Computed values

Ag3(AsF6)Br2 (C2/m); DFT (r2SCAN); electrons per atom (filled shells, Ag 4d): 9.9; band centre from the valence band top (filled shells, Ag 4d): -2.08 eV; electrons per atom (filled shells, As 4s): 0.6; band centre from the valence band top (filled shells, As 4s): -11.71 eV; electrons per atom (filled shells, As 4p): 0.9; band centre from the valence band top (filled shells, As 4p): -7.94 eV
Ru4 Sn1 Ti3 (Pmmm, #47); DFT (r2SCAN); electrons per atom (filled shells, Sn 5p): 2.7; band centre from the Fermi level (filled shells, Sn 5p): -4.49 eV
LaBTeO5 (Pbca); DFT (r2SCAN); electron mass (along a): 1.3 m_e; electron mass (along c): 3.0 m_e; electron mass (along b): 4.6 m_e
As1 Ba2 Bi1 Eu2 O1 (I4mm, #107); r2SCAN+rVV10; states at the Fermi level: 0.11 per eV per atom
As2 Sc1 Zr1 (R-3m, #166); DFT (r2SCAN); calculated band gap: 0.00 eV
Ni3Zn2Al (P4/mmm); DFT (r2SCAN); electrons per atom (filled shells, Ni 3d): 9.0; band centre from the Fermi level (filled shells, Ni 3d): -2.09 eV; electrons per atom (filled shells, Zn 3d): 10; band centre from the Fermi level (filled shells, Zn 3d): -7.52 eV; electrons per atom (filled shells, Al 3p): 2.6; band centre from the Fermi level (filled shells, Al 3p): -4.56 eV
Ba1 Cs1 Mn1 O4 (Pnma, #62); r2SCAN+U shifted to the HSE06 gap; onset of direct absorption at 1 per μm: 3.53 eV; calculated onset above band gap: 0.06 eV; onset of direct absorption at 10 per μm: 3.77 eV; direct absorption at 589 nm: 0.00 per μm; efficiency of an ideal solar cell 0.5 μm thick by direct absorption: 1.1 %
Ca1 Pd2 Sb2 (P4/nmm, #129); DFT (r2SCAN); field gradient Vzz (Ca): 0.61 ×10²¹ V/m²; field gradient's asymmetry (Ca): 0.00; quadrupole coupling size (Ca): 0.601 MHz; highest NQR line (Ca): 0.129 MHz
CaAu2In2 (P21/m); DFT (r2SCAN); interband ε2 (0.5 eV): 40; interband ε2 (0.75 eV): 50; interband ε2 (1 eV): 44; interband ε2 (1.25 eV): 43; interband ε2 (1.5 eV): 34; interband ε2 (2 eV): 23
Ba1 Ru4 Sn6 (I-42m, #121); DFT (r2SCAN); field gradient Vzz (Ba): 13.3 ×10²¹ V/m²; field gradient's asymmetry (Ba): 0.00; quadrupole coupling size (Ba): 75.9 MHz; highest NQR line (Ba): 38.0 MHz; field gradient Vzz (Ru): 4.69 ×10²¹ V/m²; field gradient's asymmetry (Ru): 0.58
O4 Se1 Si1 Y2 (Pbcm, #57); DFT (r2SCAN); hole mass (along b): 0.33 m_e; hole mass (along c): 18 m_e; hole mass (along a): 26 m_e
C2 Hf4 Sn1 Zn1 (P-6m2, #187); DFT (r2SCAN); states at Fermi level with spin-orbit coupling: 0.30 per eV per atom